formula  space group  case  method  remark  result
NbW$_{2}$MoSe$_{8}$  #8  neutral Nb-on-W antisite defect (site 2 of 2), 24-site supercell, all Δμ = 0 relative to the elemental phases  r2SCAN+SOC  doubtful: it includes the strain energy of another functional's geometry  E$_{f}$ -1.1 eV
SnGeSi$_{4}$N$_{8}$  #82  neutral Si-on-N antisite defect (next to 2 Si), 28-site supercell, all Δμ = 0 relative to the elemental phases  DFT (PBEsol)  -  E$_{f}$ 6.4 eV
Co$_{4}$Pd$_{3}$Ni$_{3}$  #8  -  r2SCAN+rVV10  -  N(E) within ~0.4 eV of E$_{F}$ 0.971 states/eV per atom; spin polarisation near the Fermi level -72.54 %; highest spin moment of any atom 2.114 μB
TiNb2Ga4  I4/mmm  (101) surface, 4.2 Å film  r2SCAN+SOC  -  calculated VBM–CBM gap 0.0 eV
magnesium hafnate  #148  (10-11) surface, d$_{slab}$ = 8.7 Å  mTASK  -  CBM depth below vacuum 0.4 eV
zinc-blende ZnTe  -  Hf atom occupying a Zn lattice site, 25% Hf substitution  hybrid DFT (HSE06)  -  calculated energy gap between occupied and unoccupied states 0.000 eV
InSn$_{2}$Te$_{3}$  #164  (11-20) surface, d$_{slab}$ = 8.8 Å  hybrid DFT (HSE06)  -  calculated min. direct gap 0.827 eV
Mg2MnNi3  P63/mmc  (10-10) surface, 8.4 Å film  HISS  -  net magnetic moment μ 0.9 μB/atom
TiPt8  I4/mmm  Ge substituting for Pt (next to 11 Pt and 1 Ti), 6.25% Ge  DFT (r2SCAN)  -  N(E) within ~0.4 eV of E$_{F}$ 0.663 states/eV per atom
RbNbCl$_{6}$  #148  -  PET-OMAD-S (machine-learned potential)  -  C$_{44}$ 5.66 GPa; Poisson's ratio (Voigt–Reuss–Hill average) 0.283; longitudinal wave velocity of the polycrystalline aggregate 2.248 km s⁻¹; transverse elastic wave velocity in the polycrystal 1.238 km s⁻¹; elastic-constant Debye temperature T$_{D}$ 135.7 K
SrNi2Al9  P6/mmm  Cu substituting for Ni, 1 in 12  hybrid DFT (HSE06)  -  energy of substitution 1.9 eV
AgCu2GaS4  I-42m  Sn substituting for Ga, 1 in 4  DFT (PBEsol)  -  energy of substitution 0.4 eV